Simulation summary

PBEsol on HSE06 geometries run on 4H-SiC, Cl_C–O_i pair, 4H polytype, charge 0, spin 1/2, on the quasi-cubic site of C, about Cs symmetry, nucleus: C with 4 Si at 1.87 to 1.89 Å, 4.34 Å from the atom with the most spin, mean of 2 alike finished: isotropic ¹³C hyperfine coupling constant = 34.1 MHz, dipolar part of the ¹³C hyperfine interaction, (A∥ − A_iso)/2 = 0.94 MHz, Voronoi spin population of the atom = 0.014 electrons